First-principles data

## Si–N bond cleavage in SiF3-N(CH3)2 (a cluster model of SiCN) by OH⁻ in aqueous solution, explicit solvation by 3 further H2O, 1 mol dm⁻³ etchant, by an associative mechanism
LC-ωPBE-D3(BJ)/SMD//B3LYP-D4 results
remark: this method missed its lab check; no saddle was found, so a constrained structure stands in for it
Gibbs free energy of the fourth transition state (Si-N bond cleavage) relative to the separated reactants at 25 °C: -51.4 kJ mol⁻¹

## O interstitial near where Al2O3 meets the (0001) face of GaN, 3.2 Å into the GaN from interface 1, the Ga face, (0001), of GaN against Al2O3, bonded to 4 Ga at charge +2, bonded to 2 Ga + 1 N at charge 0
DFT-HSE06 results
remark: one site in one model; the defect moves or rebonds away from this site
net spin polarization N↑ − N↓ in charge state +1: 1 Bohr magnetons
shortest bond distance from the O atom, to a neighbouring Ga, charge state +1: 1.983 Å
net atomic charge on the O atom from IAO population analysis, charge state +1: -0.71 e
largest local magnetic moment by Hirshfeld analysis, on N, charge state +1: 0.55 Bohr magnetons

## low-cristobalite SiO2(101) (single-silanol coverage: 4.9 nm⁻²), band of the symmetric Si-C stretch of CH3 bonded to Si (one mode per cell) at the reacting site after the step O-H* + SiMe3(NMe2) → O-SiMe3* + HNMe2, supercell cross-section 1.6 nm²
HSE06-D3(BJ) results
remark: not checked against measurements; the product may have lower forms; less sure, as it couples to atoms that were held
IR band intensity per simulation cell (electric field along the surface normal): 5.6 km/mol

## CH2CCHC on the θ-CuAl2(101) surface terminated by Al and Cu
rev-vdW-DF2 results
remark: this method missed its lab check
E_f (vs. CH4(g), H2(g)): 5.53 eV

## amorphous ternary oxide containing indium and gallium in a mole ratio of 1 to 5, O atom (bonded to 3 Ga at 1.85 to 1.98 Å), quenched sample no. 5, free of defects
HSE06 on r2SCAN geometries results
remark: such values missed their lab check; a learned potential made the glass
¹⁷O quadrupole coupling C_Q (eQV_zz/h): 5.80 MHz

## YF3(010), ligand transfer F* + HCl → Cl* + HF, which hands Cl to a top Y atom (originally bonded to 8 F), 1.66 nm^2 surface supercell
r2SCAN+rVV10 results
remark: this method missed its lab check on barriers; a lower path may exist
activation barrier relative to the adsorbed state: 0.54 eV
relative energy of the transition state, with the separated reactants as zero: 0.02 eV
reverse reaction barrier with the products still adsorbed: 0.39 eV

## hexagonal BN, N-vacancy pair (N_B–V_B), defect charge -2, spin quantum number S = 1/2, quasi-C1 symmetry, lattice fixed at experiment
DD-PBE0 on HSE06 geometries results
total net spin on boron atoms: 0.19 electrons
total net spin on nitrogen atoms: 0.81 electrons

## AlH3(N(CH3)3) adsorbed on Rh(111) precovered with 2.5 Me-amd per nm², 1.57 nm² cell, Me-amd: N,N'-dimethylacetamidinate
optB88-vdW//rev-vdW-DF2 results
remark: the same calculation in rev-vdW-DF2 missed its lab check on clean surfaces; it may split as it lands
adsorption energy E_ads (negative = bound): -3.13 eV

## Co(CH2CHCH2)(CO)3_ad on the CoSi(100) facet terminated by both Co and Si and already bearing Cl adatoms at an areal density of 6.4 nm⁻², cell cross-section 1.56 nm^2
rev-vdW-DF2 results
remark: the surface itself rearranges; the layer rearranges into a higher form than its reference, and a lower one may exist
longest carbon-oxygen bond length in the adsorbate: 1.25 Å

## the aqueous cleavage of the Si-C bond of Si(OH)F2-CH2SiH3 (a cluster model of SiC or SiCO) by NH2O⁻, 3 further explicit waters, etchant at 1 mol/L, associative path
PBE0-D3(BJ)/SMD//B3LYP-D4 results
remark: this method missed its lab check; the change with temperature is unreliable
base-10 logarithm of the per-bond Eyring rate in s⁻¹ at 80 °C and an etchant concentration of 1 mol L⁻¹: -4.3

## LuAlSi (space group Cmcm)
DFT-PBEsol results
remark: not checked against measurements
specific Sharvin conductance, (001) plane: 0.376 ×10¹⁵ S/m²
specific Sharvin conductance, (100) plane: 0.535 ×10¹⁵ S/m²
specific Sharvin conductance, (010) plane: 0.301 ×10¹⁵ S/m²
specific Sharvin conductance, (110) plane: 0.507 ×10¹⁵ S/m²
specific Sharvin conductance, (101) plane: 0.477 ×10¹⁵ S/m²
specific Sharvin conductance, (011) plane: 0.371 ×10¹⁵ S/m²

## hydroxylated monoclinic HfO2(-111) with 2.3×10¹⁴ cm⁻² terminal and 2.3×10¹⁴ cm⁻² bridging OH groups, reaction O-H* + O-Ti(OiPr)3* → (O)2Ti(OiPr)2* + iPrOH (later ligand exchange; following O-H* + Ti(OiPr)4 → O-Ti(OiPr)3* + iPrOH; the grafted Ti is bonded to two O of the surface), periodic surface cell, 1.31 nm²
HSE06-D3(BJ)//r2SCAN+rVV10 results
remark: r2SCAN+rVV10 missed its lab check on barriers; a higher saddle may lie on the way; a lower path may exist
activation energy E_a: 1.43 eV
reverse activation barrier measured from the adsorbed final state: 0.01 eV
energetic span of the reaction path, desorption included (largest rise from any state to a later one): 2.87 eV

## α-Al2O3, C-La pair (C_Al–La_Al), charge -2, spin 1/2, about C1 symmetry, nucleus: O with 1 C at 1.41 Å, 2 Al at 1.87 to 1.91 Å and 1 La at 2.19 Å, 1.41 Å from the atom with the most spin
DFT-HSE06 results
p-orbital spin population in the atom's PAW sphere: 0.028 electrons

## non-crystalline SnO2, reaction Sn-O + H2 → Sn-H + H-O of one molecule with one Sn-O bond, at one typical bond
r2SCAN on r2SCAN+rVV10 geometries results
remark: barely checked against measurements; a learned potential made the glass; probably about 0.2 eV too low, to judge by coupled cluster on molecules; the search is unsure in glasses with a metal; reducing the cations instead may be far more favourable; many such bonds gave no path; the attacked bond doesn't fully break
ΔE‡ (relative to the separated gas molecule and glass): 2.24 eV

## amorphous multicomponent oxide with In, Ga and Zn cations in a mole ratio of 2:3:1, In atom (bonded to 6 O; to 5 O without the defect; 3.80 Å from the defect) at an O vacancy (charge +2; the missing O was bonded to 1 In, 1 Ga and 1 Zn; nearest metals Zn at 1.7 Å, Ga at 1.9 Å, In at 2.3 Å, Ga at 3.5 Å and Ga at 3.8 Å)
DFT-r2SCAN results
remark: such values missed their lab check, which had only other elements; a learned potential made the glass
¹¹⁵In C_Q: -147 MHz
quadrupole asymmetry parameter η: 0.51

## RhAl (space group Pm-3m), randomly distributed Ti_Al substitutional defects, mean over directions with stationary atoms, defect-to-lattice-site ratio 2.8:100, or 6% of the aluminum positions
PBEsol + Kubo-Greenwood results
remark: the extrapolation to zero broadening is over 20% unsure
residual electrical resistivity: 40.2 uOhm cm
residual resistivity per unit defect concentration: 14 μΩ cm per % of sites

## PH3 on Si(100)-(2×1) with each dimer atom capped by a single Br, molecular adsorption, coverage 0.85 nm⁻²
r2SCAN+rVV10 results
slab deformation energy: 0.00 eV
E_def(adsorbate): 0.00 eV
adsorbate-surface interaction energy E_int at the adsorbed geometry: -0.17 eV
dispersion component of the adsorption energy from the nonlocal correlation functional: -0.10 eV
change in zero-point vibrational energy on adsorption: 0.02 eV
highest harmonic vibrational frequency of the adsorbate: 2408 cm-1

## amorphous ternary oxide containing gallium and zinc in a mole ratio of 1 to 2, O atom (bonded to 1 Ga and 3 Zn; 2.91 Å from the defect) at interstitial H (charge -1; as H on metal; nearest metals Zn at 1.7 Å, Zn at 1.8 Å, Zn at 1.9 Å, Zn at 2.6 Å and Zn at 3.3 Å)
DFT-r2SCAN results
remark: such values missed their lab check; a learned potential made the glass; usually not the lowest form at this charge
¹⁷O quadrupole coupling C_Q (eQV_zz/h): -2.71 MHz
quadrupole asymmetry parameter η: 0.34

## beta-Ga2O3 (space group C2/m), Ca on Ga's site, on the Ga site with 6 O neighbours at a mean 2.00 Å, net spin 1 μB at charge 0 and 0 μB at charge -1
DD-r2SCAN results
(-/0) level relative to the valence band maximum: 1.56 eV
(-/0) level's depth below the conduction band minimum: 3.98 eV

## amorphous ternary oxide containing gallium and zinc in a mole ratio of 2 to 1, Ga atom (bonded to 4 O; 2.86 Å from the defect) at interstitial H (charge -1; as a hydroxyl; nearest metals Ga at 2.4 Å, Zn at 2.5 Å, Ga at 2.7 Å, Zn at 2.8 Å and Ga at 2.9 Å)
LAK on r2SCAN geometries results
remark: such values missed their lab check; a learned potential made the glass; metals trap two of the electrons; includes a lasting rearrangement of the glass
⁷¹Ga NMR quadrupolar coupling parameter C_Q: 13.2 MHz

## GaP, Ge dopant on a P site (Ge_P), spin-polarized, total moment 1 μB at charge state 0 and 0 μB at charge state -1
DFT-r2SCAN results
remark: depends on the cell's size; this method missed its lab check
(-/0) level relative to the valence band maximum: 0.15 eV
(-/0) level's depth below the conduction band minimum: 1.70 eV
observed: GaP (F-43m): defect level above the valence band 0.265 eV (for Ge, acceptor); GaP (zincblende, F-43m): defect level above the valence band 0.265 eV (for Ge, shallow acceptor, P site)

## HfZrO4 (space group Pc), N on O's site next to N on O's site, polar orthorhombic phase, Hf and Zr in alternate (001) planes, charge +1, spin 1/2, on the O site with 1 Hf and 2 Zr at a mean 2.11 Å and the O site with 1 Hf and 2 Zr at a mean 2.11 Å, about C1 symmetry, nucleus: Hf with 6 O at 2.04 to 2.25 Å and 1 N at 2.34 Å, 3.18 Å from the atom with the most spin
r2SCAN on HSE06 geometries results
remark: the isotropic part lacks core polarization
A_iso(¹⁷⁷Hf): 80.0 MHz
¹⁷⁷Hf anisotropic hyperfine parameter b (A∥ = a + 2b): 5.29 MHz

## one F atom replacing one O atom in amorphous In-Ga-Zn oxide (In:Ga:Zn atomic ratio 1:3:6), averaged across sites
HSE06 (relaxed in HSE06) results
remark: a learned potential made the glass; not checked against measurements; some of the neutral vacancies are shallow in r2SCAN, and may ionise in a larger cell
Fermi level, counted upwards from the conduction band minimum, at which the ion takes two electrons and parts into a neutral O vacancy and a distant ion (charge +1): 0.28 eV

## GaSb (space group F-43m), oxygen on the antimony sublattice at the Sb-core 30° Shockley partial dislocation, Burgers vector 1/6⟨112⟩, line along ⟨110⟩, glide plane (111), core structure: glide set, with its core atoms paired along the line, one defect per 17.3 Å of line
DFT-r2SCAN results
remark: not checked against measurements
(+1/-1) transition level above the bulk valence band maximum for the defect in bulk material: 0.17 eV

## W-doped InGaZnO4 (R3m, 6.25% of Zn sites, 7.7×10²⁰ cm⁻³), Ga and Zn each in their own layers, supercell of neutral dopants, lattice constants from undoped r2SCAN, 3m dopant site, SOC not included
TASK on r2SCAN geometries results
remark: not checked against measurements
energy shift of the top of the valence band on doping, with the cores of the host atoms lined up: -0.086 eV
Bloch spectral weight of the VB edge: 77 %
proportion of the VBM wavefunction residing on W: 0.2 %
spin splitting at the top of the valence band (E_minority − E_majority): 0.003 eV
ΔE_CBM (doped minus undoped, host cores aligned): -0.101 eV
unfolded weight at the conduction band edge E_c: 99 %

## a shorted capacitor of wurtzite Al0.86B0.14N (0001) between MoSi2(110) electrodes, 8 cation planes thick, ordered alloy with zigzag chains of the rarer cation, tetragonal MoSi2 strained to fit the film, abrupt single-domain model
LDA on r2SCAN+rVV10 geometries results
remark: the same calculation in HSE06 missed its lab check; an electrode reconstructed
n-type SBH (polarization away from the interface): 2.51 eV
Schottky barrier for electrons Φ_Bn (P toward the contact): 2.16 eV
hole Schottky barrier height with polarization pointing away from the interface: 1.99 eV
E_F − E_V at the interface that the polarisation points towards: 2.34 eV

## gaseous SbBr3, name: antimony tribromide
binary-encounter-Bethe (BEB) theory on G0W0 levels//ωB97X-D3(BJ) results
remark: not checked against measurements
total electron-impact ionization cross section at 100 eV: 15.9 Å²
total electron-impact ionization cross section at 200 eV: 11.7 Å²
total electron-impact ionization cross section at 500 eV: 6.43 Å²
total electron-impact ionization cross section at 1000 eV: 3.79 Å²

## Ba-substituted m-phase Hf0.5Zr0.5O2 (P21/c) with a Ba cation fraction of 3.12% and a compensating O-vacancy fraction of 1.56%, epitaxially strained to the (001) plane of the polar phase at -2% biaxial strain, in its own lowest-energy orientation, single Zr16Hf15BaO63 SQS
HSE06 on r2SCAN+rVV10 geometries results
remark: not checked against measurements
energy relative to the polar o-phase (Pca2_1) film: -35.9 meV per formula unit

## Ta2C (space group P-3m1), Rh dopant on a C site (Rh_C)
RPBE on r2SCAN geometries results
remark: not checked against measurements
heat of solution of rhodium (references: bulk Rh, diamond-phase carbon): 6.08 eV

## polar orthorhombic (Pca21) HfO2 with Nd on 6.25% of the cation sites and compensating vacancies on 1.56% of the O sites, (001) film at 0% biaxial strain, one quasi-random Hf30Nd2O63 cell, uniform polarization reversal with the polar and spacer layers swapping roles
DFT-PBEsol results
remark: not checked against measurements
polarization reversal barrier: 48.0 meV per formula unit
ΔE between final and initial polarization states, E_final − E_initial, with dopants kept on their original sites: 23.4 meV per formula unit
P_s = ΔP/2 along the c axis: 48.2 μC cm⁻²

## fourth intermediate in the aqueous cleavage of the Si-O bond of SiF3-OSn(OH)3 (a cluster model of a silicate of Sn) by HF2⁻, 3 further explicit waters, etchant at 1 mol/L, associative path; at this point: adduct
B3LYP-D4/C-PCM results
d(Si–O) for the bond to the leaving group: 1.872 Å

## NbSi2 (space group P6_222), In impurity, rich limits from the elemental reference phases or the onset of spontaneous vacancy formation, neglecting secondary compound phases
DFT-r2SCAN results
remark: this method missed its lab check
equilibrium activation energy for diffusion by the Si vacancy mechanism, relative to its most stable site (Nb-rich limit): 2.31 eV
activation energy for Si-vacancy-mediated diffusion at equilibrium under Si-rich conditions, referenced to the most stable site: 3.11 eV